Simulation summary

AgSn (P63/mmc, no. 194) / PBEsol / atomic volume: 22.5 A^3/atom
Cs4CrSe4 (I-42m, no. 121) / HSE06 / atomic volume: 41.7 A^3/atom
KLi2Sb (Pmmn, no. 59) / LDA / atomic volume: 25.2 A^3/atom
ZrSn3Se8 (P2/m, no. 10) / r2SCAN+D3(BJ) / atomic volume: 26.4 A^3/atom
V2CoRu (P4/mmm, no. 123) / HSE06 / atomic volume: 12.8 A^3/atom
BeSnSb2 (I-42d, no. 122) / r²SCAN / atomic volume: 28.3 A^3/atom
Ir5Rh (Amm2, no. 38) / PBEsol / atomic volume: 14.0 A^3/atom
Sc2PS (Pmmn, no. 59) / PBEsol / atomic volume: 17.6 A^3/atom